Relaxed structures from a DFT study of these cases:
- C on N's site with added H near the interface of pseudomorphic Al0.25Ga0.75N on GaN(0001)
- C on N's site near the interface of pseudomorphic Al0.25Ga0.75N on GaN(0001)

They can include metastable forms and reference structures, such as a clean host or a free molecule. Learned potentials proposed many of the starting structures, and made any amorphous part.

A periodic cell (Al20CGa140HN159, charge +1, net moment 1 μB), relaxed in r2SCAN:
321
Lattice="12.7344 0 0 0 11.0283 0 0 0 25.7721" pbc="T T T"
N 0.002 1.849 0.715
N 3.187 1.846 0.667
N 6.37 1.849 0.715
N 9.553 1.847 0.672
N 1.594 4.601 0.713
N 4.782 4.603 0.713
N 7.961 4.6 0.715
N 11.147 4.603 0.718
N 0.002 7.362 0.669
N 3.189 7.364 0.709
N 6.369 7.361 0.667
N 9.553 7.363 0.716
N 1.598 10.118 0.71
N 4.777 10.117 0.713
N 7.961 10.118 0.713
N 11.143 10.12 0.71
Ga 1.602 0.931 1.33
Ga 4.773 0.93 1.334
Ga 7.965 0.931 1.336
Ga 11.139 0.931 1.333
Ga 0.004 3.685 1.341
Ga 3.19 3.678 1.329
Ga 6.37 3.684 1.347
Ga 9.553 3.679 1.335
Ga 1.594 6.446 1.323
Ga 4.784 6.445 1.332
Ga 7.953 6.443 1.33
Ga 11.15 6.446 1.33
Ga 0.003 9.199 1.325
Ga 3.188 9.2 1.343
Ga 6.369 9.193 1.333
Ga 9.552 9.203 1.339
N 1.599 0.934 3.29
N 4.777 0.931 3.293
N 7.964 0.933 3.296
N 11.142 0.933 3.295
N 0.006 3.689 3.303
N 3.192 3.684 3.288
N 6.373 3.686 3.302
N 9.556 3.685 3.301
N 1.602 6.448 3.28
N 4.782 6.444 3.29
N 7.955 6.44 3.288
N 11.149 6.449 3.299
N 0.005 9.211 3.282
N 3.189 9.203 3.296
N 6.371 9.198 3.292
N 9.553 9.208 3.292
Ga 0.005 1.845 3.915
Ga 6.368 1.848 3.927
Ga 9.553 1.847 3.935
Ga 3.19 1.85 3.928
Ga 1.607 4.612 3.907
Ga 4.781 4.607 3.925
Ga 7.962 4.605 3.929
Ga 11.148 4.606 3.913
Ga 0.02 7.377 3.899
Ga 3.194 7.365 3.921
Ga 6.369 7.362 3.928
Ga 9.54 7.371 3.899
Ga 1.6 10.124 3.92
Ga 4.781 10.121 3.925
Ga 7.959 10.121 3.924
Ga 11.146 10.12 3.922
N 0.001 1.848 5.881
N 6.367 1.849 5.886
N 3.187 1.854 5.886
N 9.553 1.851 5.896
N 1.606 4.619 5.867
N 4.782 4.607 5.883
N 7.966 4.601 5.892
N 11.145 4.628 5.902
N 0.029 7.389 5.851
N 3.196 7.367 5.879
N 6.372 7.36 5.886
N 9.529 7.379 5.855
N 1.604 10.127 5.877
N 4.782 10.122 5.884
N 7.958 10.121 5.883
N 11.144 10.12 5.883
Ga 11.146 6.51 6.397
Ga 1.601 0.931 6.517
Ga 4.776 0.929 6.521
Ga 7.952 0.926 6.515
Ga 11.142 0.926 6.524
Ga 0.028 3.694 6.485
Ga 3.192 3.691 6.516
Ga 6.367 3.683 6.522
Ga 9.554 3.687 6.527
Ga 4.781 6.442 6.517
Ga 7.958 6.439 6.515
Ga 1.605 6.457 6.506
Ga 0.013 9.221 6.509
Ga 3.192 9.204 6.516
Ga 6.368 9.198 6.518
Ga 9.547 9.208 6.516
H 11.568 5.697 8.435
N 11.194 6.646 8.367
N 1.607 0.914 8.472
N 4.764 0.926 8.478
N 7.923 0.891 8.473
N 11.116 0.891 8.483
N 9.474 3.628 8.493
N 3.179 3.694 8.475
N 6.351 3.672 8.482
C 12.699 3.68 8.509
N 4.783 6.434 8.475
N 7.963 6.419 8.477
N 1.612 6.475 8.468
N 0.022 9.247 8.467
N 3.195 9.199 8.476
N 6.362 9.182 8.475
N 9.546 9.174 8.478
Ga 0.004 1.788 9.112
Ga 6.349 1.834 9.122
Ga 9.499 1.76 9.123
Ga 3.177 1.854 9.114
Ga 1.604 4.644 9.106
Ga 4.769 4.603 9.118
Ga 7.92 4.592 9.14
Ga 9.522 7.349 9.126
Ga 3.211 7.369 9.116
Ga 6.367 7.351 9.116
Ga 0.078 7.452 9.124
Ga 1.618 10.127 9.12
Ga 4.78 10.118 9.117
Ga 7.946 10.088 9.118
Ga 11.136 10.096 9.12
Ga 11.059 4.157 9.347
N 3.174 1.836 11.067
N 6.358 1.829 11.076
N 9.536 1.826 11.076
N 12.724 1.816 11.088
N 1.577 4.597 11.074
N 4.759 4.594 11.072
N 7.941 4.588 11.089
N 3.18 7.347 11.071
N 6.364 7.345 11.067
N 9.547 7.333 11.068
N 12.728 7.35 11.061
N 1.588 10.104 11.075
N 4.774 10.107 11.072
N 7.951 10.098 11.073
N 11.137 10.099 11.075
N 11.096 4.559 11.177
Ga 1.592 0.909 11.723
Ga 4.764 0.914 11.718
Ga 7.942 0.902 11.726
Ga 11.128 0.905 11.728
Ga 0.013 3.65 11.744
Ga 3.177 3.667 11.716
Ga 6.343 3.667 11.715
Ga 1.587 6.438 11.72
Ga 4.771 6.43 11.72
Ga 7.946 6.427 11.727
Ga 11.137 6.435 11.721
Ga 3.183 9.187 11.708
Ga 6.359 9.181 11.719
Ga 9.544 9.181 11.709
Ga 12.73 9.191 11.725
Ga 9.484 3.643 11.788
N 1.615 0.93 13.678
N 4.735 0.932 13.674
N 7.979 0.927 13.679
N 11.1 0.929 13.682
N 3.171 3.637 13.672
N 9.528 3.626 13.716
N 6.354 3.67 13.656
N 12.729 3.666 13.672
N 1.553 6.446 13.673
N 4.8 6.446 13.674
N 7.921 6.445 13.679
N 11.168 6.444 13.672
N 6.359 9.148 13.674
N 12.728 9.149 13.676
N 3.177 9.185 13.651
N 9.543 9.18 13.65
Al 3.176 1.833 14.284
Ga 6.356 1.831 14.301
Al 9.538 1.821 14.303
Ga 12.726 1.825 14.308
Ga 1.587 4.592 14.306
Ga 4.764 4.591 14.299
Ga 7.936 4.593 14.316
Ga 11.132 4.588 14.305
Ga 3.179 7.349 14.297
Al 6.359 7.348 14.285
Ga 9.544 7.346 14.301
Al 12.728 7.347 14.286
Ga 1.587 10.102 14.299
Ga 4.768 10.105 14.297
Ga 7.95 10.099 14.299
Ga 11.134 10.1 14.301
N 3.177 1.836 16.174
N 9.544 1.829 16.187
N 4.798 4.574 16.25
N 6.361 7.349 16.175
N 12.728 7.348 16.174
N 3.177 7.385 16.248
N 1.617 10.088 16.25
N 4.738 10.088 16.248
N 6.361 1.87 16.252
N 12.727 1.868 16.256
N 1.555 4.575 16.253
N 7.918 4.575 16.261
N 11.166 4.574 16.253
N 9.545 7.383 16.251
N 7.984 10.086 16.25
N 11.105 10.086 16.251
Ga 1.593 0.919 16.86
Ga 4.762 0.919 16.858
Ga 7.956 0.916 16.863
Ga 11.13 0.916 16.865
Ga 3.177 3.666 16.861
Al 6.357 3.672 16.858
Ga 9.543 3.664 16.862
Al 12.728 3.672 16.856
Ga 1.58 6.435 16.86
Ga 4.775 6.434 16.858
Ga 7.946 6.436 16.863
Ga 11.143 6.433 16.861
Al 3.178 9.187 16.853
Ga 6.36 9.179 16.858
Al 9.544 9.186 16.855
Ga 12.729 9.179 16.859
N 6.361 3.675 18.745
N 12.73 3.675 18.744
N 3.179 9.189 18.741
N 9.546 9.189 18.743
N 1.621 0.937 18.812
N 4.737 0.937 18.811
N 7.987 0.936 18.814
N 11.106 0.936 18.816
N 3.179 3.637 18.813
N 9.546 3.637 18.814
N 1.555 6.452 18.812
N 4.804 6.452 18.811
N 7.922 6.452 18.814
N 11.172 6.452 18.813
N 6.363 9.151 18.811
N 12.73 9.151 18.811
Al 3.18 1.838 19.417
Ga 6.362 1.844 19.419
Al 9.546 1.837 19.418
Ga 12.731 1.844 19.419
Ga 1.582 4.591 19.418
Ga 4.776 4.592 19.419
Ga 7.948 4.591 19.419
Ga 11.144 4.591 19.419
Ga 3.18 7.359 19.417
Al 6.363 7.352 19.417
Ga 9.547 7.358 19.419
Al 12.731 7.352 19.417
Ga 1.594 10.105 19.417
Ga 4.766 10.105 19.417
Ga 7.96 10.104 19.419
Ga 11.133 10.104 19.419
N 3.182 1.84 21.304
N 9.549 1.84 21.305
N 6.366 7.354 21.304
N 12.732 7.354 21.304
N 6.365 1.878 21.374
N 12.733 1.879 21.374
N 1.557 4.578 21.374
N 4.806 4.579 21.374
N 7.924 4.578 21.374
N 11.173 4.579 21.375
N 3.182 7.393 21.373
N 9.549 7.392 21.375
N 1.623 10.093 21.373
N 4.741 10.093 21.372
N 7.99 10.092 21.374
N 11.108 10.092 21.375
Ga 1.597 0.926 21.976
Ga 4.767 0.925 21.976
Ga 7.963 0.925 21.977
Ga 11.134 0.926 21.976
Ga 3.182 3.671 21.976
Al 6.365 3.679 21.977
Ga 9.549 3.671 21.977
Al 12.732 3.679 21.977
Ga 1.584 6.44 21.976
Ga 4.78 6.439 21.975
Ga 7.951 6.439 21.977
Ga 11.147 6.439 21.977
Al 3.182 9.193 21.976
Ga 6.365 9.185 21.976
Al 9.549 9.193 21.978
Ga 12.733 9.185 21.976
N 1.627 0.946 23.932
N 4.742 0.944 23.932
N 7.994 0.945 23.933
N 11.108 0.946 23.933
N 3.185 3.641 23.932
N 9.552 3.641 23.934
N 0 3.682 23.871
N 6.368 3.681 23.87
N 1.558 6.459 23.933
N 4.811 6.458 23.931
N 7.925 6.458 23.934
N 11.178 6.458 23.934
N 0.001 9.156 23.933
N 3.185 9.196 23.867
N 6.367 9.156 23.932
N 9.55 9.195 23.871
Ga 0.001 1.848 24.531
Al 3.185 1.844 24.539
Ga 6.368 1.848 24.532
Al 9.551 1.844 24.542
Ga 1.59 4.598 24.529
Ga 4.781 4.599 24.53
Ga 7.956 4.598 24.532
Ga 11.147 4.598 24.532
Al 0.001 7.358 24.539
Ga 3.186 7.363 24.528
Al 6.368 7.358 24.539
Ga 9.551 7.362 24.532
Ga 1.598 10.114 24.529
Ga 4.773 10.113 24.531
Ga 7.962 10.114 24.531
Ga 11.139 10.114 24.528

A periodic cell (Al20CGa140HN159, charge +1, net moment 1 μB), relaxed in r2SCAN:
321
Lattice="12.7344 0 0 0 11.0283 0 0 0 25.7721" pbc="T T T"
N -0.001 1.837 0.711
N 3.185 1.837 0.661
N 6.368 1.837 0.704
N 9.548 1.833 0.656
N 1.593 4.594 0.712
N 4.78 4.595 0.704
N 7.958 4.593 0.703
N 11.146 4.59 0.711
N 9.553 7.35 0.705
N 0.003 7.351 0.661
N 3.188 7.356 0.706
N 6.371 7.352 0.66
N 1.595 10.107 0.706
N 4.777 10.109 0.706
N 7.962 10.105 0.706
N 11.142 10.102 0.706
Ga 1.6 0.919 1.321
Ga 4.772 0.922 1.325
Ga 7.962 0.917 1.324
Ga 11.131 0.915 1.316
Ga 0.003 3.674 1.333
Ga 3.191 3.668 1.32
Ga 6.369 3.673 1.331
Ga 9.546 3.663 1.315
Ga 1.592 6.441 1.32
Ga 4.785 6.437 1.322
Ga 7.956 6.434 1.322
Ga 11.15 6.436 1.321
Ga 0.003 9.183 1.324
Ga 3.187 9.193 1.335
Ga 6.368 9.183 1.325
Ga 9.55 9.185 1.335
N 1.596 0.919 3.285
N 4.772 0.924 3.286
N 7.956 0.914 3.286
N 11.128 0.907 3.276
N 0.003 3.673 3.306
N 3.192 3.676 3.284
N 6.369 3.672 3.285
N 9.542 3.662 3.275
N 1.6 6.441 3.283
N 4.784 6.437 3.283
N 7.96 6.432 3.283
N 11.15 6.431 3.285
N 0.004 9.184 3.288
N 3.187 9.2 3.29
N 6.367 9.188 3.285
N 9.548 9.18 3.291
Ga 3.184 1.841 3.92
Ga 6.367 1.837 3.917
Ga 9.544 1.829 3.917
Ga 12.724 1.818 3.883
Ga 1.601 4.601 3.875
Ga 4.787 4.601 3.91
Ga 7.956 4.594 3.905
Ga 11.127 4.59 3.884
Ga 0.006 7.348 3.919
Ga 9.553 7.343 3.918
Ga 3.199 7.364 3.91
Ga 6.374 7.355 3.921
Ga 1.594 10.11 3.92
Ga 4.781 10.115 3.916
Ga 7.959 10.104 3.918
Ga 11.14 10.095 3.907
N 12.691 1.753 5.837
N 11.068 4.589 5.839
N 1.825 4.735 5.829
N 3.178 1.848 5.883
N 6.368 1.842 5.879
N 9.543 1.827 5.884
N 4.827 4.615 5.868
N 7.942 4.604 5.865
N 0.012 7.34 5.883
N 9.562 7.329 5.88
N 3.236 7.408 5.869
N 6.385 7.362 5.879
N 1.592 10.116 5.884
N 4.792 10.13 5.875
N 7.965 10.102 5.879
N 11.131 10.061 5.868
Ga 11.09 0.829 6.519
Ga 1.588 0.925 6.523
Ga 4.78 0.925 6.518
Ga 7.945 0.905 6.519
Ga 3.301 3.668 6.53
Ga 6.38 3.675 6.519
Ga 9.469 3.667 6.518
H 1.133 4.366 6.475
Ga 4.8 6.449 6.517
Ga 7.962 6.433 6.517
Ga 11.154 6.419 6.522
Ga 1.657 6.554 6.529
Ga 0.003 9.186 6.518
Ga 3.206 9.23 6.518
Ga 6.37 9.195 6.517
Ga 9.539 9.159 6.517
Ga 12.301 3.41 6.619
N 1.58 0.927 8.476
N 4.769 0.926 8.473
N 7.948 0.909 8.473
N 11.12 0.882 8.473
C 0.012 3.672 8.452
N 3.214 3.683 8.471
N 6.368 3.674 8.476
N 9.527 3.666 8.473
N 4.785 6.441 8.472
N 7.96 6.425 8.473
N 11.149 6.416 8.476
N 1.621 6.466 8.47
N 3.189 9.21 8.475
N 6.365 9.192 8.473
N 9.545 9.169 8.475
N 12.732 9.184 8.473
Ga 3.179 1.847 9.119
Ga 6.362 1.837 9.12
Ga 9.536 1.823 9.12
Ga 1.606 4.612 9.104
Ga 4.788 4.609 9.127
Ga 7.944 4.596 9.131
Ga 0.01 7.344 9.119
Ga 9.543 7.339 9.125
Ga 3.204 7.371 9.126
Ga 6.372 7.358 9.117
Ga 1.586 10.103 9.122
Ga 4.781 10.121 9.121
Ga 7.954 10.103 9.119
Ga 11.133 10.08 9.128
Ga 12.699 1.797 9.162
Ga 11.098 4.588 9.166
N 3.18 1.84 11.065
N 6.366 1.835 11.07
N 9.548 1.832 11.066
N 12.726 1.817 11.097
N 1.604 4.603 11.067
N 4.778 4.599 11.074
N 7.961 4.593 11.076
N 11.126 4.595 11.096
N 0.003 7.348 11.065
N 9.553 7.343 11.071
N 3.191 7.354 11.073
N 6.372 7.352 11.065
N 1.589 10.109 11.069
N 4.78 10.113 11.071
N 7.958 10.106 11.07
N 11.143 10.101 11.075
Ga 1.599 0.915 11.725
Ga 4.773 0.921 11.717
Ga 7.956 0.914 11.718
Ga 11.129 0.908 11.731
Ga 0.01 3.676 11.701
Ga 3.186 3.677 11.717
Ga 6.366 3.672 11.711
Ga 9.541 3.662 11.732
Ga 1.598 6.434 11.717
Ga 4.782 6.436 11.72
Ga 7.958 6.431 11.722
Ga 11.148 6.438 11.727
Ga 0.002 9.185 11.72
Ga 3.188 9.193 11.708
Ga 6.368 9.188 11.717
Ga 9.548 9.184 11.709
N 0.002 3.674 13.643
N 3.184 9.19 13.648
N 9.55 9.186 13.649
N 1.624 0.934 13.675
N 4.744 0.936 13.67
N 7.989 0.933 13.671
N 11.108 0.932 13.679
N 3.185 3.639 13.671
N 9.549 3.635 13.68
N 6.367 3.674 13.65
N 7.929 6.448 13.673
N 11.175 6.45 13.676
N 1.563 6.451 13.671
N 4.808 6.45 13.672
N 0.001 9.152 13.672
N 6.367 9.152 13.671
Ga 0 1.837 14.293
Al 3.185 1.838 14.281
Ga 6.367 1.836 14.295
Al 9.548 1.833 14.287
Ga 1.593 4.594 14.292
Ga 4.776 4.594 14.294
Ga 7.957 4.593 14.298
Ga 11.145 4.591 14.293
Ga 9.551 7.35 14.297
Al 0.003 7.35 14.283
Ga 3.185 7.352 14.293
Al 6.368 7.351 14.281
Ga 1.593 10.107 14.296
Ga 4.776 10.108 14.293
Ga 7.959 10.106 14.294
Ga 11.142 10.103 14.297
N 3.185 1.837 16.17
N 9.55 1.835 16.174
N 0 1.872 16.244
N 6.368 1.871 16.245
N 1.562 4.575 16.244
N 4.807 4.576 16.245
N 7.928 4.575 16.247
N 11.175 4.574 16.244
N 0.002 7.35 16.171
N 3.185 7.386 16.244
N 6.369 7.35 16.17
N 9.552 7.385 16.247
N 1.623 10.089 16.246
N 4.745 10.09 16.244
N 7.991 10.089 16.245
N 11.113 10.088 16.247
Al 0.001 3.674 16.847
Al 6.367 3.674 16.848
Al 3.185 9.188 16.848
Al 9.551 9.188 16.849
Ga 1.599 0.921 16.852
Ga 4.769 0.921 16.852
Ga 7.965 0.92 16.854
Ga 11.137 0.92 16.853
Ga 3.184 3.667 16.852
Ga 9.552 3.667 16.853
Ga 1.587 6.434 16.852
Ga 4.783 6.435 16.852
Ga 7.953 6.435 16.854
Ga 11.15 6.434 16.852
Ga 0.001 9.18 16.854
Ga 6.367 9.181 16.852
N 0.001 3.674 18.736
N 6.368 3.674 18.737
N 3.184 9.188 18.736
N 9.552 9.188 18.737
N 1.625 0.936 18.805
N 4.743 0.936 18.806
N 7.992 0.936 18.807
N 11.111 0.936 18.806
N 3.184 3.636 18.806
N 9.552 3.636 18.806
N 1.56 6.45 18.806
N 7.927 6.45 18.806
N 11.177 6.45 18.806
N 4.809 6.45 18.805
N 0.001 9.15 18.807
N 6.368 9.15 18.805
Ga 0.001 1.843 19.411
Al 3.184 1.836 19.409
Ga 6.368 1.843 19.41
Al 9.552 1.836 19.409
Ga 1.587 4.59 19.411
Ga 4.782 4.59 19.41
Ga 7.954 4.589 19.41
Ga 11.15 4.589 19.411
Al 0.002 7.35 19.41
Ga 3.185 7.357 19.41
Al 6.368 7.35 19.409
Ga 9.552 7.356 19.41
Ga 1.599 10.104 19.41
Ga 4.77 10.104 19.41
Ga 7.965 10.103 19.41
Ga 11.138 10.104 19.411
N 3.184 1.836 21.297
N 9.552 1.836 21.297
N 0.002 7.35 21.298
N 6.369 7.35 21.297
N 0.001 1.874 21.368
N 6.368 1.874 21.366
N 1.56 4.574 21.368
N 4.809 4.574 21.367
N 7.927 4.574 21.367
N 11.177 4.574 21.368
N 3.185 7.388 21.367
N 9.553 7.388 21.367
N 1.626 10.089 21.367
N 4.744 10.088 21.366
N 7.993 10.088 21.366
N 11.111 10.088 21.367
Ga 1.599 0.921 21.968
Ga 4.77 0.921 21.967
Ga 7.966 0.92 21.966
Ga 11.137 0.92 21.968
Al 0.001 3.674 21.97
Ga 3.185 3.667 21.968
Al 6.368 3.674 21.968
Ga 9.552 3.667 21.967
Ga 1.587 6.435 21.968
Ga 4.783 6.435 21.967
Ga 7.954 6.435 21.967
Ga 11.15 6.435 21.968
Ga 0.001 9.181 21.967
Al 3.185 9.189 21.969
Ga 6.368 9.181 21.968
Al 9.552 9.188 21.969
N 1.627 0.938 23.927
N 4.741 0.938 23.925
N 7.994 0.936 23.923
N 11.109 0.936 23.927
N 3.185 3.635 23.927
N 9.552 3.634 23.926
N 0.002 3.674 23.866
N 6.368 3.674 23.861
N 1.559 6.451 23.927
N 4.812 6.452 23.925
N 7.926 6.452 23.924
N 11.179 6.45 23.927
N 0.002 9.148 23.925
N 6.368 9.149 23.925
N 3.185 9.189 23.862
N 9.552 9.188 23.862
Ga 0.001 1.84 24.523
Al 3.185 1.836 24.531
Ga 6.368 1.84 24.521
Al 9.55 1.834 24.528
Ga 1.59 4.592 24.524
Ga 4.781 4.592 24.52
Ga 7.956 4.592 24.519
Ga 11.147 4.591 24.523
Al 0.002 7.35 24.531
Ga 3.187 7.356 24.521
Al 6.369 7.351 24.531
Ga 9.552 7.354 24.521
Ga 1.597 10.105 24.521
Ga 4.774 10.106 24.522
Ga 7.963 10.105 24.522
Ga 11.14 10.103 24.521

A periodic cell (Al20CGa140HN159, charge +1, net moment 1 μB), relaxed in r2SCAN:
321
Lattice="12.7344 0 0 0 11.0283 0 0 0 25.7721" pbc="T T T"
N 3.181 1.839 0.663
N 6.362 1.841 0.711
N 9.545 1.837 0.66
N 12.73 1.84 0.709
N 1.587 4.596 0.709
N 4.773 4.596 0.709
N 7.95 4.596 0.707
N 11.138 4.596 0.708
N 3.181 7.356 0.709
N 6.363 7.354 0.665
N 9.544 7.356 0.707
N 12.732 7.355 0.661
N 1.59 10.108 0.709
N 4.77 10.11 0.711
N 7.956 10.11 0.71
N 11.137 10.107 0.707
Ga 1.596 0.922 1.327
Ga 4.766 0.923 1.334
Ga 7.959 0.922 1.331
Ga 11.131 0.92 1.324
Ga 3.182 3.67 1.328
Ga 6.362 3.677 1.343
Ga 9.542 3.668 1.321
Ga 12.731 3.676 1.336
Ga 1.585 6.439 1.326
Ga 4.777 6.437 1.332
Ga 7.95 6.437 1.33
Ga 11.144 6.442 1.321
Ga 3.181 9.191 1.344
Ga 6.364 9.185 1.333
Ga 9.546 9.192 1.342
Ga 12.732 9.186 1.33
N 1.59 0.921 3.285
N 4.764 0.924 3.293
N 7.951 0.922 3.29
N 11.127 0.918 3.281
N 3.178 3.676 3.286
N 6.357 3.679 3.297
N 9.533 3.672 3.277
N 12.723 3.68 3.293
N 1.584 6.442 3.284
N 4.771 6.437 3.291
N 7.949 6.437 3.289
N 11.136 6.447 3.279
N 3.178 9.194 3.299
N 6.36 9.191 3.291
N 9.542 9.194 3.296
N 12.728 9.192 3.289
Ga 3.174 1.842 3.933
Ga 6.358 1.84 3.928
Ga 9.541 1.838 3.926
Ga 12.724 1.829 3.904
Ga 1.59 4.602 3.908
Ga 4.766 4.599 3.927
Ga 7.948 4.598 3.923
Ga 11.117 4.606 3.887
Ga 3.178 7.355 3.928
Ga 6.36 7.355 3.93
Ga 9.541 7.356 3.923
Ga 12.728 7.356 3.927
Ga 1.585 10.112 3.926
Ga 4.77 10.114 3.928
Ga 7.95 10.113 3.927
Ga 11.135 10.11 3.925
N 11.089 4.624 5.837
N 3.168 1.849 5.893
N 6.357 1.842 5.884
N 9.543 1.84 5.882
N 12.716 1.837 5.855
N 1.578 4.607 5.862
N 4.765 4.602 5.884
N 7.944 4.599 5.88
N 3.179 7.358 5.884
N 6.362 7.358 5.885
N 9.54 7.359 5.879
N 12.729 7.355 5.883
N 1.584 10.114 5.884
N 4.769 10.117 5.885
N 7.952 10.114 5.883
N 11.135 10.109 5.881
Ga 12.669 3.704 6.407
Ga 1.575 0.922 6.522
Ga 4.765 0.927 6.525
Ga 7.949 0.922 6.522
Ga 11.135 0.918 6.52
Ga 3.174 3.692 6.526
Ga 6.357 3.679 6.523
Ga 9.531 3.677 6.514
Ga 1.589 6.437 6.524
Ga 4.772 6.439 6.524
Ga 7.953 6.436 6.52
Ga 11.133 6.446 6.513
Ga 3.181 9.197 6.522
Ga 6.362 9.196 6.523
Ga 9.543 9.193 6.521
Ga 12.729 9.193 6.522
H 0.968 3.157 8.017
N 1.579 0.911 8.486
N 4.767 0.931 8.479
N 7.951 0.918 8.475
N 11.113 0.879 8.477
C 0.083 3.631 8.456
N 3.193 3.698 8.489
N 6.377 3.678 8.478
N 9.562 3.673 8.469
N 4.782 6.439 8.478
N 7.96 6.429 8.473
N 11.15 6.427 8.469
N 1.614 6.477 8.48
N 3.191 9.204 8.477
N 6.364 9.194 8.476
N 9.54 9.174 8.476
N 12.731 9.191 8.477
Ga 3.174 1.848 9.124
Ga 6.363 1.841 9.118
Ga 9.542 1.831 9.114
Ga 4.79 4.601 9.121
Ga 7.969 4.594 9.116
Ga 11.161 4.585 9.095
Ga 9.55 7.338 9.117
Ga 0.003 7.356 9.117
Ga 3.204 7.374 9.124
Ga 6.373 7.356 9.116
Ga 1.593 10.102 9.121
Ga 4.779 10.122 9.119
Ga 7.955 10.108 9.118
Ga 11.128 10.082 9.122
Ga 12.68 1.758 9.181
Ga 1.637 4.681 9.194
N 3.183 1.843 11.074
N 6.37 1.838 11.071
N 9.553 1.835 11.065
N 12.73 1.812 11.116
N 1.618 4.615 11.125
N 4.785 4.599 11.075
N 7.973 4.595 11.069
N 11.159 4.587 11.052
N 9.558 7.342 11.069
N 0.007 7.352 11.067
N 3.194 7.357 11.077
N 6.375 7.354 11.066
N 1.593 10.108 11.075
N 4.782 10.116 11.072
N 7.96 10.11 11.071
N 11.143 10.103 11.075
Ga 1.604 0.912 11.731
Ga 4.778 0.923 11.718
Ga 7.961 0.919 11.715
Ga 11.129 0.907 11.736
Ga 0.014 3.672 11.706
Ga 3.204 3.676 11.733
Ga 6.379 3.677 11.705
Ga 9.563 3.672 11.709
Ga 4.786 6.437 11.719
Ga 7.963 6.431 11.714
Ga 11.153 6.427 11.71
Ga 1.601 6.455 11.741
Ga 0.002 9.188 11.719
Ga 3.192 9.195 11.709
Ga 6.371 9.19 11.716
Ga 9.55 9.182 11.706
N 6.373 3.677 13.649
N 9.552 9.188 13.649
N 1.628 0.935 13.682
N 4.748 0.938 13.674
N 7.992 0.937 13.671
N 11.109 0.933 13.685
N 3.192 3.64 13.685
N 9.558 3.64 13.666
N 0.005 3.676 13.65
N 11.178 6.448 13.667
N 1.566 6.459 13.688
N 4.811 6.453 13.674
N 7.932 6.45 13.67
N 0.002 9.155 13.675
N 3.187 9.193 13.652
N 6.37 9.155 13.671
Ga 0.002 1.837 14.294
Al 3.189 1.838 14.287
Ga 6.37 1.839 14.293
Al 9.55 1.839 14.282
Ga 1.597 4.596 14.294
Ga 4.784 4.597 14.297
Ga 7.965 4.595 14.29
Ga 11.148 4.594 14.293
Ga 9.554 7.349 14.29
Al 0.001 7.353 14.284
Ga 3.191 7.356 14.3
Al 6.372 7.353 14.279
Ga 1.595 10.107 14.298
Ga 4.779 10.111 14.294
Ga 7.962 10.109 14.292
Ga 11.142 10.104 14.298
N 3.187 1.838 16.177
N 9.552 1.84 16.172
N 0.002 1.874 16.247
N 6.37 1.874 16.246
N 1.563 4.578 16.248
N 4.81 4.579 16.249
N 7.931 4.577 16.244
N 11.176 4.577 16.246
N 0 7.353 16.174
N 6.371 7.353 16.171
N 9.553 7.387 16.244
N 1.624 10.091 16.25
N 4.747 10.092 16.247
N 7.992 10.092 16.245
N 11.113 10.091 16.249
N 3.188 7.389 16.251
Al 0.002 3.676 16.848
Al 6.371 3.676 16.848
Al 9.552 9.189 16.848
Ga 1.6 0.923 16.854
Ga 4.772 0.923 16.854
Ga 7.966 0.923 16.852
Ga 11.137 0.923 16.852
Ga 3.187 3.67 16.853
Ga 9.553 3.67 16.853
Ga 1.588 6.437 16.852
Ga 4.786 6.438 16.854
Ga 7.955 6.436 16.851
Ga 11.15 6.436 16.853
Ga 0.001 9.183 16.855
Al 3.187 9.191 16.85
Ga 6.37 9.183 16.852
N 0.001 3.676 18.738
N 6.369 3.676 18.738
N 3.185 9.191 18.74
N 9.551 9.19 18.738
N 1.625 0.938 18.808
N 4.744 0.938 18.808
N 7.993 0.938 18.807
N 11.11 0.938 18.807
N 3.185 3.638 18.808
N 9.552 3.638 18.808
N 1.56 6.452 18.808
N 4.81 6.453 18.808
N 7.927 6.452 18.806
N 11.176 6.452 18.808
N 0.001 9.152 18.809
N 6.368 9.152 18.807
Ga 0.001 1.845 19.411
Al 3.185 1.838 19.41
Ga 6.368 1.845 19.411
Al 9.551 1.838 19.41
Ga 1.587 4.592 19.411
Ga 4.782 4.592 19.411
Ga 7.954 4.592 19.411
Ga 11.149 4.591 19.411
Al 0.001 7.352 19.41
Ga 3.185 7.359 19.411
Al 6.369 7.352 19.41
Ga 9.551 7.358 19.411
Ga 1.598 10.106 19.412
Ga 4.771 10.106 19.412
Ga 7.965 10.106 19.411
Ga 11.137 10.106 19.411
N 3.184 1.838 21.299
N 9.55 1.838 21.299
N 0 7.352 21.299
N 6.367 7.352 21.299
N 0 1.876 21.369
N 6.367 1.876 21.369
N 1.559 4.576 21.369
N 4.808 4.576 21.369
N 7.926 4.576 21.369
N 11.175 4.576 21.369
N 3.184 7.39 21.369
N 9.55 7.39 21.369
N 1.625 10.09 21.369
N 4.742 10.09 21.369
N 7.991 10.09 21.368
N 11.109 10.09 21.368
Ga 1.598 0.923 21.969
Ga 4.769 0.922 21.97
Ga 7.964 0.922 21.969
Ga 11.136 0.922 21.969
Al 0 3.676 21.97
Ga 3.184 3.669 21.969
Al 6.367 3.676 21.97
Ga 9.55 3.668 21.969
Ga 1.586 6.437 21.969
Ga 4.782 6.437 21.969
Ga 7.952 6.437 21.969
Ga 11.148 6.437 21.969
Ga 0 9.183 21.968
Al 3.184 9.19 21.971
Ga 6.367 9.183 21.97
Al 9.55 9.19 21.97
N 1.625 0.939 23.928
N 4.739 0.939 23.928
N 7.99 0.939 23.927
N 11.105 0.939 23.927
N 3.182 3.636 23.928
N 9.547 3.636 23.927
N 6.364 3.676 23.865
N 12.732 3.676 23.865
N 1.556 6.453 23.928
N 4.808 6.454 23.928
N 7.921 6.454 23.927
N 11.175 6.454 23.928
N 3.182 9.191 23.865
N 6.364 9.15 23.929
N 9.548 9.191 23.864
N 12.732 9.15 23.927
Al 3.182 1.838 24.534
Ga 6.364 1.842 24.526
Al 9.547 1.837 24.532
Ga 12.732 1.841 24.524
Ga 1.587 4.593 24.524
Ga 4.777 4.593 24.525
Ga 7.951 4.593 24.524
Ga 11.143 4.593 24.523
Ga 3.182 7.357 24.526
Al 6.365 7.353 24.536
Ga 9.547 7.357 24.524
Al 12.733 7.353 24.532
Ga 1.594 10.107 24.525
Ga 4.77 10.108 24.527
Ga 7.96 10.107 24.526
Ga 11.137 10.106 24.524
